Relaxed structures from a DFT study of an adlayer of EtCp on Ir(100)

They can include metastable forms and reference structures, such as a clean host or a free molecule. Learned potentials proposed many of the starting structures, and made any amorphous part.

A slab (C21H27Ir125), relaxed in rev-vdW-DF2 with the first 75 atoms held:
173
Lattice="13.643 0 0 0 13.643 0 0 0 27.5" pbc="T T F"
Ir 0 0 6
Ir 2.729 0 6
Ir 5.457 0 6
Ir 8.186 0 6
Ir 10.914 0 6
Ir 0 2.729 6
Ir 2.729 2.729 6
Ir 5.457 2.729 6
Ir 8.186 2.729 6
Ir 10.914 2.729 6
Ir 0 5.457 6
Ir 2.729 5.457 6
Ir 5.457 5.457 6
Ir 8.186 5.457 6
Ir 10.914 5.457 6
Ir 0 8.186 6
Ir 2.729 8.186 6
Ir 5.457 8.186 6
Ir 8.186 8.186 6
Ir 10.914 8.186 6
Ir 0 10.914 6
Ir 2.729 10.914 6
Ir 5.457 10.914 6
Ir 8.186 10.914 6
Ir 10.914 10.914 6
Ir 1.364 1.364 7.929
Ir 4.093 1.364 7.929
Ir 6.822 1.364 7.929
Ir 9.55 1.364 7.929
Ir 12.279 1.364 7.929
Ir 1.364 4.093 7.929
Ir 4.093 4.093 7.929
Ir 6.822 4.093 7.929
Ir 9.55 4.093 7.929
Ir 12.279 4.093 7.929
Ir 1.364 6.822 7.929
Ir 4.093 6.822 7.929
Ir 6.822 6.822 7.929
Ir 9.55 6.822 7.929
Ir 12.279 6.822 7.929
Ir 1.364 9.55 7.929
Ir 4.093 9.55 7.929
Ir 6.822 9.55 7.929
Ir 9.55 9.55 7.929
Ir 12.279 9.55 7.929
Ir 1.364 12.279 7.929
Ir 4.093 12.279 7.929
Ir 6.822 12.279 7.929
Ir 9.55 12.279 7.929
Ir 12.279 12.279 7.929
Ir 0 0 9.859
Ir 2.729 0 9.859
Ir 5.457 0 9.859
Ir 8.186 0 9.859
Ir 10.914 0 9.859
Ir 0 2.729 9.859
Ir 2.729 2.729 9.859
Ir 5.457 2.729 9.859
Ir 8.186 2.729 9.859
Ir 10.914 2.729 9.859
Ir 0 5.457 9.859
Ir 2.729 5.457 9.859
Ir 5.457 5.457 9.859
Ir 8.186 5.457 9.859
Ir 10.914 5.457 9.859
Ir 0 8.186 9.859
Ir 2.729 8.186 9.859
Ir 5.457 8.186 9.859
Ir 8.186 8.186 9.859
Ir 10.914 8.186 9.859
Ir 0 10.914 9.859
Ir 2.729 10.914 9.859
Ir 5.457 10.914 9.859
Ir 8.186 10.914 9.859
Ir 10.914 10.914 9.859
Ir 1.361 1.361 11.819
Ir 4.094 1.365 11.807
Ir 6.824 1.368 11.794
Ir 9.555 1.367 11.799
Ir 12.297 1.351 11.82
Ir 1.365 4.091 11.805
Ir 4.098 4.095 11.819
Ir 6.807 4.109 11.823
Ir 9.548 4.088 11.8
Ir 12.274 4.087 11.796
Ir 1.361 6.815 11.809
Ir 4.098 6.81 11.794
Ir 6.812 6.823 11.828
Ir 9.551 6.817 11.811
Ir 12.272 6.823 11.81
Ir 1.366 9.55 11.819
Ir 4.091 9.549 11.818
Ir 6.826 9.546 11.823
Ir 9.546 9.556 11.79
Ir 12.274 9.554 11.817
Ir 1.358 12.289 11.797
Ir 4.097 12.287 11.808
Ir 6.843 12.263 11.82
Ir 9.553 12.275 11.828
Ir 12.282 12.277 11.833
Ir 5.479 0.001 13.623
Ir 8.185 0.033 13.624
Ir 10.892 0.027 13.628
Ir 2.727 2.73 13.623
Ir 5.461 2.698 13.621
Ir 8.185 2.728 13.626
Ir 10.917 2.729 13.627
Ir 0.002 2.759 13.624
Ir 8.213 5.44 13.624
Ir 10.917 5.439 13.627
Ir 13.62 5.454 13.621
Ir 0 8.168 13.628
Ir 5.444 10.93 13.623
Ir 13.612 0.038 13.746
Ir 5.49 5.423 13.746
Ir 2.71 5.461 13.663
Ir 2.736 8.152 13.665
Ir 5.424 8.2 13.669
Ir 8.213 8.172 13.653
Ir 10.896 8.195 13.674
Ir 0.03 10.898 13.665
Ir 8.152 10.937 13.739
Ir 10.919 10.901 13.674
Ir 2.723 10.952 13.665
Ir 2.749 13.64 13.669
C 3.31 7.511 15.635
C 8.799 8.608 15.649
C 2.148 11.605 15.627
C 3.086 6.015 15.704
C 4.798 7.751 15.669
C 10.311 8.755 15.687
C 10.57 10.246 15.686
C 0.667 11.341 15.663
C 2.352 13.107 15.716
C 0.987 0.049 15.775
C 4.437 5.404 15.765
C 5.443 6.424 15.773
C 8.213 9.966 15.761
C 9.271 10.932 15.784
C 0 12.654 15.773
H 3.646 1.994 16.053
H 13.041 7.964 16.058
H 0.807 1.046 16.178
H 4.588 4.401 16.17
H 6.441 6.288 16.192
H 7.228 10.144 16.194
H 9.169 11.949 16.16
H 12.637 12.775 16.176
H 8.381 7.813 16.282
H 2.693 8.123 16.309
H 5.168 8.57 16.3
H 0.314 10.509 16.282
H 11.405 10.624 16.286
H 2.773 11.006 16.307
H 1.05 5.944 16.381
H 4.391 13.213 16.375
H 1.899 4.402 16.487
H 10.78 6.838 16.528
C 2.018 5.486 16.649
C 3.404 13.576 16.717
C 10.976 7.899 16.765
C 3.467 1.433 16.989
C 12.468 8.108 16.997
H 2.536 1.81 17.44
H 12.686 9.118 17.378
H 4.291 1.662 17.681
H 12.848 7.386 17.736
H 10.441 8.107 17.715
H 3.195 13.05 17.671
C 2.349 5.764 18.122
H 2.443 6.844 18.318
H 3.296 5.285 18.415
H 1.556 5.372 18.775

A slab (C28H36Ir125), relaxed in rev-vdW-DF2 with the first 75 atoms held:
189
Lattice="13.643 0 0 0 13.643 0 0 0 27.5" pbc="T T F"
Ir 0 0 6
Ir 2.729 0 6
Ir 5.457 0 6
Ir 8.186 0 6
Ir 10.914 0 6
Ir 0 2.729 6
Ir 2.729 2.729 6
Ir 5.457 2.729 6
Ir 8.186 2.729 6
Ir 10.914 2.729 6
Ir 0 5.457 6
Ir 2.729 5.457 6
Ir 5.457 5.457 6
Ir 8.186 5.457 6
Ir 10.914 5.457 6
Ir 0 8.186 6
Ir 2.729 8.186 6
Ir 5.457 8.186 6
Ir 8.186 8.186 6
Ir 10.914 8.186 6
Ir 0 10.914 6
Ir 2.729 10.914 6
Ir 5.457 10.914 6
Ir 8.186 10.914 6
Ir 10.914 10.914 6
Ir 1.364 1.364 7.929
Ir 4.093 1.364 7.929
Ir 6.822 1.364 7.929
Ir 9.55 1.364 7.929
Ir 12.279 1.364 7.929
Ir 1.364 4.093 7.929
Ir 4.093 4.093 7.929
Ir 6.822 4.093 7.929
Ir 9.55 4.093 7.929
Ir 12.279 4.093 7.929
Ir 1.364 6.822 7.929
Ir 4.093 6.822 7.929
Ir 6.822 6.822 7.929
Ir 9.55 6.822 7.929
Ir 12.279 6.822 7.929
Ir 1.364 9.55 7.929
Ir 4.093 9.55 7.929
Ir 6.822 9.55 7.929
Ir 9.55 9.55 7.929
Ir 12.279 9.55 7.929
Ir 1.364 12.279 7.929
Ir 4.093 12.279 7.929
Ir 6.822 12.279 7.929
Ir 9.55 12.279 7.929
Ir 12.279 12.279 7.929
Ir 0 0 9.859
Ir 2.729 0 9.859
Ir 5.457 0 9.859
Ir 8.186 0 9.859
Ir 10.914 0 9.859
Ir 0 2.729 9.859
Ir 2.729 2.729 9.859
Ir 5.457 2.729 9.859
Ir 8.186 2.729 9.859
Ir 10.914 2.729 9.859
Ir 0 5.457 9.859
Ir 2.729 5.457 9.859
Ir 5.457 5.457 9.859
Ir 8.186 5.457 9.859
Ir 10.914 5.457 9.859
Ir 0 8.186 9.859
Ir 2.729 8.186 9.859
Ir 5.457 8.186 9.859
Ir 8.186 8.186 9.859
Ir 10.914 8.186 9.859
Ir 0 10.914 9.859
Ir 2.729 10.914 9.859
Ir 5.457 10.914 9.859
Ir 8.186 10.914 9.859
Ir 10.914 10.914 9.859
Ir 4.071 1.344 11.814
Ir 1.355 1.36 11.815
Ir 6.825 1.367 11.812
Ir 9.541 1.376 11.792
Ir 12.278 1.368 11.813
Ir 1.365 4.093 11.801
Ir 4.094 4.095 11.817
Ir 6.815 4.088 11.834
Ir 9.545 4.089 11.812
Ir 12.274 4.1 11.794
Ir 1.363 6.816 11.808
Ir 4.1 6.808 11.795
Ir 6.812 6.817 11.824
Ir 9.552 6.828 11.811
Ir 12.265 6.85 11.817
Ir 1.369 9.549 11.816
Ir 4.094 9.548 11.814
Ir 6.827 9.541 11.805
Ir 9.564 9.543 11.79
Ir 12.281 9.559 11.827
Ir 1.375 12.288 11.791
Ir 4.087 12.275 11.811
Ir 6.825 12.276 11.809
Ir 9.549 12.277 11.816
Ir 12.282 12.281 11.827
Ir 2.723 2.732 13.619
Ir 5.425 2.695 13.619
Ir 0.01 2.757 13.616
Ir 10.919 5.449 13.613
Ir 8.206 5.465 13.618
Ir 13.621 5.455 13.617
Ir 0.017 8.172 13.628
Ir 5.468 10.923 13.621
Ir 5.467 13.635 13.614
Ir 8.192 0.003 13.658
Ir 10.885 0.035 13.656
Ir 10.934 2.724 13.663
Ir 8.143 2.761 13.748
Ir 2.704 5.462 13.675
Ir 2.741 8.149 13.662
Ir 5.432 8.2 13.66
Ir 8.201 8.191 13.654
Ir 0.044 10.927 13.671
Ir 2.725 10.921 13.657
Ir 8.193 10.877 13.663
Ir 10.894 10.922 13.661
Ir 13.64 13.634 13.663
Ir 2.771 0.026 13.775
Ir 5.49 5.417 13.753
Ir 10.947 8.145 13.776
C 10.3 0.652 15.627
C 3.338 7.525 15.626
C 8.793 10.243 15.629
C 0.678 11.538 15.631
C 8.806 0.447 15.665
C 10.561 2.142 15.696
C 3.103 6.028 15.717
C 4.826 7.76 15.663
C 8.679 8.738 15.662
C 10.261 10.563 15.668
C 2.181 11.4 15.667
C 0.382 13.013 15.668
C 1.675 0.067 15.796
C 8.193 1.788 15.779
C 9.224 2.783 15.764
C 4.455 5.413 15.778
C 5.464 6.431 15.775
C 10.056 8.182 15.844
C 10.98 9.284 15.786
C 2.758 12.766 15.851
H 1.613 3.579 16.064
H 4.865 12.495 16.13
H 1.741 1.085 16.178
H 4.477 1.378 16.213
H 7.2 1.939 16.205
H 9.099 3.792 16.159
H 4.609 4.412 16.181
H 9.832 6.077 16.15
H 6.466 6.295 16.184
H 12.338 6.492 16.239
H 12.003 9.23 16.157
H 10.894 0.031 16.315
H 2.726 8.134 16.308
H 7.891 8.317 16.304
H 5.199 8.582 16.286
H 2.595 10.601 16.298
H 8.137 10.797 16.317
H 0.116 10.902 16.331
H 10.599 11.414 16.271
H 8.41 13.28 16.29
H 13.183 13.36 16.279
H 12.598 2.138 16.372
H 1.077 6.035 16.407
H 11.818 3.712 16.459
C 11.649 2.638 16.636
C 2.042 5.606 16.731
C 10.257 6.945 16.693
C 4.013 12.942 16.678
C 1.885 4.112 16.992
C 4.346 0.729 17.096
C 11.692 6.65 17.118
H 2.811 3.664 17.386
H 9.629 7.08 17.596
H 3.875 12.322 17.587
H 5.283 0.745 17.674
H 3.556 1.161 17.729
H 1.088 3.937 17.731
H 11.728 5.739 17.734
H 2.3 6.11 17.686
H 12.115 7.471 17.716
C 11.31 2.396 18.114
H 11.157 1.326 18.325
H 10.39 2.928 18.404
H 12.125 2.753 18.762

A slab (C28H36Ir125), relaxed in rev-vdW-DF2 with the first 75 atoms held:
189
Lattice="13.643 0 0 0 13.643 0 0 0 27.5" pbc="T T F"
Ir 0 0 6
Ir 2.729 0 6
Ir 5.457 0 6
Ir 8.186 0 6
Ir 10.914 0 6
Ir 0 2.729 6
Ir 2.729 2.729 6
Ir 5.457 2.729 6
Ir 8.186 2.729 6
Ir 10.914 2.729 6
Ir 0 5.457 6
Ir 2.729 5.457 6
Ir 5.457 5.457 6
Ir 8.186 5.457 6
Ir 10.914 5.457 6
Ir 0 8.186 6
Ir 2.729 8.186 6
Ir 5.457 8.186 6
Ir 8.186 8.186 6
Ir 10.914 8.186 6
Ir 0 10.914 6
Ir 2.729 10.914 6
Ir 5.457 10.914 6
Ir 8.186 10.914 6
Ir 10.914 10.914 6
Ir 1.364 1.364 7.929
Ir 4.093 1.364 7.929
Ir 6.822 1.364 7.929
Ir 9.55 1.364 7.929
Ir 12.279 1.364 7.929
Ir 1.364 4.093 7.929
Ir 4.093 4.093 7.929
Ir 6.822 4.093 7.929
Ir 9.55 4.093 7.929
Ir 12.279 4.093 7.929
Ir 1.364 6.822 7.929
Ir 4.093 6.822 7.929
Ir 6.822 6.822 7.929
Ir 9.55 6.822 7.929
Ir 12.279 6.822 7.929
Ir 1.364 9.55 7.929
Ir 4.093 9.55 7.929
Ir 6.822 9.55 7.929
Ir 9.55 9.55 7.929
Ir 12.279 9.55 7.929
Ir 1.364 12.279 7.929
Ir 4.093 12.279 7.929
Ir 6.822 12.279 7.929
Ir 9.55 12.279 7.929
Ir 12.279 12.279 7.929
Ir 0 0 9.859
Ir 2.729 0 9.859
Ir 5.457 0 9.859
Ir 8.186 0 9.859
Ir 10.914 0 9.859
Ir 0 2.729 9.859
Ir 2.729 2.729 9.859
Ir 5.457 2.729 9.859
Ir 8.186 2.729 9.859
Ir 10.914 2.729 9.859
Ir 0 5.457 9.859
Ir 2.729 5.457 9.859
Ir 5.457 5.457 9.859
Ir 8.186 5.457 9.859
Ir 10.914 5.457 9.859
Ir 0 8.186 9.859
Ir 2.729 8.186 9.859
Ir 5.457 8.186 9.859
Ir 8.186 8.186 9.859
Ir 10.914 8.186 9.859
Ir 0 10.914 9.859
Ir 2.729 10.914 9.859
Ir 5.457 10.914 9.859
Ir 8.186 10.914 9.859
Ir 10.914 10.914 9.859
Ir 4.071 1.344 11.814
Ir 1.355 1.36 11.815
Ir 6.825 1.367 11.812
Ir 9.541 1.376 11.792
Ir 12.278 1.368 11.813
Ir 1.365 4.093 11.801
Ir 4.095 4.094 11.817
Ir 6.815 4.088 11.834
Ir 9.545 4.089 11.812
Ir 12.274 4.099 11.794
Ir 1.363 6.816 11.808
Ir 4.1 6.808 11.795
Ir 6.812 6.817 11.824
Ir 9.552 6.828 11.811
Ir 12.265 6.849 11.817
Ir 1.369 9.549 11.816
Ir 4.094 9.548 11.814
Ir 6.827 9.541 11.805
Ir 9.564 9.543 11.79
Ir 12.281 9.559 11.827
Ir 1.375 12.288 11.791
Ir 4.087 12.274 11.811
Ir 6.825 12.276 11.809
Ir 9.549 12.277 11.816
Ir 12.282 12.281 11.827
Ir 2.723 2.732 13.619
Ir 5.425 2.695 13.619
Ir 0.01 2.757 13.616
Ir 10.919 5.449 13.613
Ir 8.206 5.465 13.618
Ir 13.621 5.455 13.617
Ir 0.017 8.172 13.628
Ir 5.468 10.923 13.621
Ir 5.467 13.635 13.614
Ir 8.192 0.003 13.658
Ir 10.885 0.035 13.655
Ir 10.934 2.724 13.663
Ir 8.143 2.761 13.748
Ir 2.705 5.462 13.674
Ir 2.741 8.149 13.662
Ir 5.432 8.201 13.66
Ir 8.201 8.191 13.654
Ir 0.044 10.927 13.671
Ir 2.725 10.921 13.657
Ir 8.193 10.877 13.663
Ir 10.894 10.922 13.661
Ir 13.64 13.634 13.663
Ir 2.771 0.026 13.775
Ir 5.49 5.416 13.753
Ir 10.947 8.145 13.775
C 10.3 0.651 15.627
C 3.336 7.522 15.626
C 8.794 10.243 15.629
C 0.677 11.539 15.631
C 8.807 0.447 15.665
C 10.562 2.141 15.696
C 3.107 6.024 15.716
C 4.823 7.762 15.663
C 8.679 8.738 15.662
C 10.263 10.562 15.667
C 2.181 11.397 15.667
C 0.385 13.015 15.668
C 1.679 0.065 15.796
C 8.194 1.789 15.779
C 9.226 2.783 15.764
C 4.462 5.414 15.778
C 5.467 6.436 15.775
C 10.056 8.181 15.844
C 10.98 9.283 15.785
C 2.76 12.762 15.852
H 1.634 3.566 16.064
H 9.835 6.076 16.147
H 4.866 12.485 16.127
H 1.748 1.083 16.18
H 4.484 1.37 16.21
H 7.202 1.94 16.206
H 9.102 3.792 16.158
H 4.62 4.414 16.183
H 6.47 6.304 16.182
H 12.339 6.496 16.24
H 12.003 9.228 16.157
H 10.895 0.03 16.314
H 2.722 8.129 16.308
H 7.891 8.318 16.304
H 5.194 8.587 16.285
H 2.592 10.597 16.297
H 8.139 10.797 16.317
H 0.114 10.904 16.331
H 10.601 11.413 16.271
H 8.41 13.281 16.29
H 13.186 13.363 16.28
H 12.6 2.136 16.37
H 1.082 6.02 16.408
H 11.82 3.711 16.457
C 11.651 2.637 16.635
C 2.05 5.597 16.731
C 10.257 6.944 16.692
C 4.016 12.936 16.677
C 1.902 4.101 16.992
C 4.354 0.721 17.093
C 11.692 6.65 17.118
H 2.831 3.659 17.386
H 9.627 7.077 17.594
H 3.878 12.315 17.585
H 5.293 0.735 17.669
H 3.567 1.156 17.728
H 1.105 3.92 17.731
H 11.729 5.738 17.732
H 2.305 6.101 17.686
H 12.112 7.472 17.72
C 11.314 2.395 18.113
H 11.161 1.325 18.324
H 10.395 2.928 18.404
H 12.13 2.751 18.76

A slab (C28H36Ir125), relaxed in rev-vdW-DF2 with the first 75 atoms held:
189
Lattice="13.643 0 0 0 13.643 0 0 0 27.5" pbc="T T F"
Ir 0 0 6
Ir 2.729 0 6
Ir 5.457 0 6
Ir 8.186 0 6
Ir 10.914 0 6
Ir 0 2.729 6
Ir 2.729 2.729 6
Ir 5.457 2.729 6
Ir 8.186 2.729 6
Ir 10.914 2.729 6
Ir 0 5.457 6
Ir 2.729 5.457 6
Ir 5.457 5.457 6
Ir 8.186 5.457 6
Ir 10.914 5.457 6
Ir 0 8.186 6
Ir 2.729 8.186 6
Ir 5.457 8.186 6
Ir 8.186 8.186 6
Ir 10.914 8.186 6
Ir 0 10.914 6
Ir 2.729 10.914 6
Ir 5.457 10.914 6
Ir 8.186 10.914 6
Ir 10.914 10.914 6
Ir 1.364 1.364 7.929
Ir 4.093 1.364 7.929
Ir 6.822 1.364 7.929
Ir 9.55 1.364 7.929
Ir 12.279 1.364 7.929
Ir 1.364 4.093 7.929
Ir 4.093 4.093 7.929
Ir 6.822 4.093 7.929
Ir 9.55 4.093 7.929
Ir 12.279 4.093 7.929
Ir 1.364 6.822 7.929
Ir 4.093 6.822 7.929
Ir 6.822 6.822 7.929
Ir 9.55 6.822 7.929
Ir 12.279 6.822 7.929
Ir 1.364 9.55 7.929
Ir 4.093 9.55 7.929
Ir 6.822 9.55 7.929
Ir 9.55 9.55 7.929
Ir 12.279 9.55 7.929
Ir 1.364 12.279 7.929
Ir 4.093 12.279 7.929
Ir 6.822 12.279 7.929
Ir 9.55 12.279 7.929
Ir 12.279 12.279 7.929
Ir 0 0 9.859
Ir 2.729 0 9.859
Ir 5.457 0 9.859
Ir 8.186 0 9.859
Ir 10.914 0 9.859
Ir 0 2.729 9.859
Ir 2.729 2.729 9.859
Ir 5.457 2.729 9.859
Ir 8.186 2.729 9.859
Ir 10.914 2.729 9.859
Ir 0 5.457 9.859
Ir 2.729 5.457 9.859
Ir 5.457 5.457 9.859
Ir 8.186 5.457 9.859
Ir 10.914 5.457 9.859
Ir 0 8.186 9.859
Ir 2.729 8.186 9.859
Ir 5.457 8.186 9.859
Ir 8.186 8.186 9.859
Ir 10.914 8.186 9.859
Ir 0 10.914 9.859
Ir 2.729 10.914 9.859
Ir 5.457 10.914 9.859
Ir 8.186 10.914 9.859
Ir 10.914 10.914 9.859
Ir 4.071 1.344 11.813
Ir 1.355 1.361 11.815
Ir 6.825 1.366 11.812
Ir 9.541 1.376 11.793
Ir 12.278 1.368 11.813
Ir 1.364 4.094 11.802
Ir 4.094 4.094 11.817
Ir 6.815 4.088 11.834
Ir 9.545 4.089 11.812
Ir 12.274 4.1 11.794
Ir 1.363 6.816 11.808
Ir 4.1 6.808 11.795
Ir 6.812 6.817 11.824
Ir 9.551 6.826 11.809
Ir 12.266 6.849 11.814
Ir 1.368 9.549 11.817
Ir 4.094 9.548 11.814
Ir 6.827 9.541 11.806
Ir 9.563 9.543 11.79
Ir 12.281 9.561 11.826
Ir 1.375 12.289 11.791
Ir 4.087 12.274 11.811
Ir 6.826 12.276 11.81
Ir 9.549 12.277 11.817
Ir 12.282 12.282 11.827
Ir 2.723 2.732 13.619
Ir 5.425 2.695 13.619
Ir 0.009 2.757 13.617
Ir 10.921 5.448 13.613
Ir 8.205 5.465 13.618
Ir 13.62 5.457 13.62
Ir 0.016 8.171 13.628
Ir 5.468 10.923 13.621
Ir 5.467 13.634 13.614
Ir 8.193 0.002 13.659
Ir 10.886 0.036 13.657
Ir 10.933 2.725 13.662
Ir 8.143 2.763 13.748
Ir 2.704 5.462 13.673
Ir 2.741 8.15 13.661
Ir 5.431 8.2 13.66
Ir 8.199 8.19 13.653
Ir 0.044 10.928 13.671
Ir 2.726 10.922 13.657
Ir 8.195 10.877 13.667
Ir 10.895 10.922 13.663
Ir 13.64 13.635 13.663
Ir 2.771 0.026 13.775
Ir 5.49 5.417 13.753
Ir 10.945 8.148 13.762
C 10.305 0.665 15.628
C 3.334 7.525 15.626
C 8.801 10.237 15.633
C 0.678 11.54 15.631
C 8.815 0.439 15.666
C 10.545 2.16 15.695
C 3.095 6.029 15.716
C 4.823 7.757 15.662
C 8.676 8.732 15.663
C 10.273 10.548 15.672
C 2.182 11.402 15.667
C 0.382 13.015 15.668
C 1.674 0.069 15.795
C 8.182 1.77 15.781
C 9.197 2.781 15.764
C 4.446 5.411 15.778
C 5.458 6.426 15.775
C 10.051 8.168 15.819
C 10.983 9.263 15.78
C 2.758 12.769 15.851
H 1.657 3.56 16.067
H 4.866 12.505 16.127
H 1.74 1.087 16.177
H 4.465 1.387 16.215
H 7.184 1.906 16.197
H 9.059 3.785 16.166
H 4.598 4.409 16.178
H 9.684 6.096 16.189
H 6.459 6.288 16.187
H 12.004 9.19 16.159
H 10.908 0.053 16.315
H 2.724 8.136 16.307
H 7.885 8.313 16.299
H 5.198 8.578 16.287
H 2.596 10.604 16.299
H 8.15 10.794 16.323
H 0.116 10.903 16.331
H 10.615 11.395 16.279
H 8.429 13.265 16.289
H 13.182 13.361 16.279
H 12.579 2.201 16.385
H 1.06 6.011 16.381
H 11.758 3.756 16.479
H 11.352 6.602 16.493
C 11.616 2.675 16.647
C 10.3 6.91 16.616
C 2.029 5.603 16.722
C 4.013 12.948 16.677
C 1.897 4.108 16.996
C 4.341 0.735 17.096
H 2.822 3.684 17.416
H 3.879 12.325 17.584
H 5.278 0.755 17.672
H 3.549 1.162 17.733
H 1.086 3.923 17.719
H 2.266 6.12 17.675
C 11.274 2.412 18.12
C 9.975 7.099 18.105
H 11.15 1.337 18.323
H 8.919 7.369 18.257
H 10.337 2.916 18.407
H 10.594 7.895 18.547
H 10.17 6.17 18.661
H 12.073 2.788 18.776

A slab (C28H36Ir125), relaxed in rev-vdW-DF2 with the first 75 atoms held:
189
Lattice="13.643 0 0 0 13.643 0 0 0 27.5" pbc="T T F"
Ir 0 0 6
Ir 2.729 0 6
Ir 5.457 0 6
Ir 8.186 0 6
Ir 10.914 0 6
Ir 0 2.729 6
Ir 2.729 2.729 6
Ir 5.457 2.729 6
Ir 8.186 2.729 6
Ir 10.914 2.729 6
Ir 0 5.457 6
Ir 2.729 5.457 6
Ir 5.457 5.457 6
Ir 8.186 5.457 6
Ir 10.914 5.457 6
Ir 0 8.186 6
Ir 2.729 8.186 6
Ir 5.457 8.186 6
Ir 8.186 8.186 6
Ir 10.914 8.186 6
Ir 0 10.914 6
Ir 2.729 10.914 6
Ir 5.457 10.914 6
Ir 8.186 10.914 6
Ir 10.914 10.914 6
Ir 1.364 1.364 7.929
Ir 4.093 1.364 7.929
Ir 6.822 1.364 7.929
Ir 9.55 1.364 7.929
Ir 12.279 1.364 7.929
Ir 1.364 4.093 7.929
Ir 4.093 4.093 7.929
Ir 6.822 4.093 7.929
Ir 9.55 4.093 7.929
Ir 12.279 4.093 7.929
Ir 1.364 6.822 7.929
Ir 4.093 6.822 7.929
Ir 6.822 6.822 7.929
Ir 9.55 6.822 7.929
Ir 12.279 6.822 7.929
Ir 1.364 9.55 7.929
Ir 4.093 9.55 7.929
Ir 6.822 9.55 7.929
Ir 9.55 9.55 7.929
Ir 12.279 9.55 7.929
Ir 1.364 12.279 7.929
Ir 4.093 12.279 7.929
Ir 6.822 12.279 7.929
Ir 9.55 12.279 7.929
Ir 12.279 12.279 7.929
Ir 0 0 9.859
Ir 2.729 0 9.859
Ir 5.457 0 9.859
Ir 8.186 0 9.859
Ir 10.914 0 9.859
Ir 0 2.729 9.859
Ir 2.729 2.729 9.859
Ir 5.457 2.729 9.859
Ir 8.186 2.729 9.859
Ir 10.914 2.729 9.859
Ir 0 5.457 9.859
Ir 2.729 5.457 9.859
Ir 5.457 5.457 9.859
Ir 8.186 5.457 9.859
Ir 10.914 5.457 9.859
Ir 0 8.186 9.859
Ir 2.729 8.186 9.859
Ir 5.457 8.186 9.859
Ir 8.186 8.186 9.859
Ir 10.914 8.186 9.859
Ir 0 10.914 9.859
Ir 2.729 10.914 9.859
Ir 5.457 10.914 9.859
Ir 8.186 10.914 9.859
Ir 10.914 10.914 9.859
Ir 12.294 1.348 11.827
Ir 1.364 1.357 11.815
Ir 4.09 1.366 11.794
Ir 6.826 1.367 11.812
Ir 9.545 1.377 11.791
Ir 1.367 4.093 11.804
Ir 4.097 4.101 11.815
Ir 6.816 4.088 11.834
Ir 9.548 4.089 11.81
Ir 12.278 4.092 11.799
Ir 1.364 6.815 11.807
Ir 4.099 6.809 11.794
Ir 6.812 6.819 11.824
Ir 9.552 6.827 11.811
Ir 12.263 6.847 11.816
Ir 4.09 9.547 11.812
Ir 6.821 9.544 11.808
Ir 9.56 9.54 11.786
Ir 1.366 9.553 11.819
Ir 12.279 9.56 11.825
Ir 1.363 12.288 11.794
Ir 4.091 12.276 11.799
Ir 6.825 12.277 11.811
Ir 9.55 12.278 11.817
Ir 12.286 12.275 11.841
Ir 2.731 2.725 13.623
Ir 5.425 2.7 13.62
Ir 0.015 2.757 13.616
Ir 10.92 5.447 13.613
Ir 8.207 5.465 13.617
Ir 13.622 5.456 13.617
Ir 0.014 8.168 13.625
Ir 5.459 10.924 13.618
Ir 5.457 13.641 13.617
Ir 8.189 0.004 13.653
Ir 10.875 0.035 13.663
Ir 13.638 0.037 13.741
Ir 10.93 2.721 13.662
Ir 8.144 2.765 13.749
Ir 2.706 5.464 13.674
Ir 2.74 8.15 13.663
Ir 5.428 8.202 13.66
Ir 8.198 8.19 13.653
Ir 0.037 10.889 13.68
Ir 2.732 10.946 13.666
Ir 8.19 10.876 13.661
Ir 10.884 10.919 13.662
Ir 2.749 13.639 13.672
Ir 5.491 5.421 13.752
Ir 10.943 8.144 13.777
C 10.271 0.664 15.628
C 3.333 7.521 15.627
C 8.783 10.239 15.627
C 2.191 11.574 15.645
C 8.781 0.442 15.665
C 10.516 2.159 15.693
C 3.098 6.024 15.72
C 4.82 7.757 15.662
C 8.666 8.734 15.662
C 10.253 10.557 15.667
C 0.72 11.259 15.679
C 2.339 13.084 15.71
C 0.946 13.624 15.74
C 8.153 1.775 15.783
C 9.169 2.783 15.766
C 4.45 5.411 15.779
C 5.46 6.428 15.774
C 10.042 8.176 15.845
C 10.968 9.275 15.787
C 0.004 12.54 15.759
H 5.25 13.46 15.929
H 1.651 3.554 16.069
H 9.831 6.067 16.141
H 0.754 0.95 16.207
H 7.153 1.913 16.194
H 9.034 3.787 16.173
H 4.605 4.407 16.176
H 6.461 6.293 16.184
H 11.988 9.219 16.165
H 12.634 12.617 16.152
H 10.865 0.061 16.333
H 12.332 6.505 16.254
H 2.721 8.133 16.308
H 7.877 8.315 16.302
H 5.194 8.579 16.285
H 0.386 10.412 16.291
H 8.129 10.795 16.315
H 2.834 10.993 16.32
H 10.584 11.404 16.28
H 8.392 13.269 16.287
H 12.541 2.165 16.398
H 1.068 6.012 16.393
H 11.757 3.738 16.466
C 11.589 2.664 16.647
H 3.261 1.131 16.658
C 2.035 5.597 16.728
C 10.243 6.937 16.691
C 3.254 0.034 16.78
C 4.684 13.16 16.84
H 4.737 12.062 16.898
C 1.894 4.102 16.997
C 11.676 6.652 17.128
H 2.817 3.67 17.416
H 9.605 7.064 17.589
H 1.083 3.92 17.721
H 11.715 5.739 17.74
H 2.278 6.108 17.682
H 12.086 7.475 17.735
H 5.213 13.579 17.711
H 2.763 13.474 17.755
C 11.233 2.426 18.121
H 11.081 1.357 18.334
H 10.308 2.957 18.398
H 12.039 2.788 18.777
